First-principles data

| crystal | space group | case | method | calculated electronic band gap [eV] | experimental value |
|---|---|---|---|---|---|
| Cu3ScAl2SiSe8 | P-4 | - | MS2 | 1.84 | - |
| BaWO4 (barium tungstate) | P21/m, #11 | - | hybrid DFT (HSE06) | 3.85 | - |
| AlO3V | C2/m, #12 | - | TASK | 0.00 | - |
| ScPtIn2 | Cmcm | - | hybrid DFT (HSE06) | 0.00 | - |
| IrMo | P4/mmm, #123 | (110) facet, slab thickness = 9.7 Å | HISS+SOC | 0.00 | bulk IrMo (Pmma): band gap 0 eV (a metal, no gap) |
| Hf4O | Fdd2, #43 | (010) facet, slab thickness = 13.9 Å | DFT-PBEsol | 0.00 | - |
| Se5SiY5 | C2/m, #12 | (100) facet, slab thickness = 18.2 Å | DFT-PBEsol | 0.00 | - |
| Nb3RuTa2 | Cmmm, #65 | (010) facet, slab thickness = 20.4 Å | optB88-vdW | 0.00 | - |
| BCo2HfSi | I4mm, #107 | - | hybrid DFT (HSE06) | 0.00 | - |
| SnSe2 | R-3m | sheet, 5 layers | MS-PBEl | 0.77 | bulk SnSe2 (P-3m1): band gap 1.03 eV |
| MnNiCu2 | I4/mmm | (100) surface, 7.0 Å film | hybrid DFT (HSE06) | 0.00 | - |
| AgS2Y | C2, #5 | (100) facet, slab thickness = 16.6 Å | HISS | 2.88 | - |
| NSnZr3 | Cmcm, #63 | - | DFT (r2SCAN) | 0.00 | - |
| Mg2Zr2Zn | - | (001) film, about 10 Å thick (on the ordered crystal's own axes), with In for the outermost Mg | DFT (r2SCAN) | 0.00 | - |
| CaZn5Zr4 | P4/mmm, #123 | (110) facet, slab thickness = 9.5 Å | HSEsol | 0.00 | - |
| pyrochlore indium germanate | - | - | hybrid DFT (HSE06) | 3.17 | In2Ge2O7 (C2/m): band gap 4.43 eV |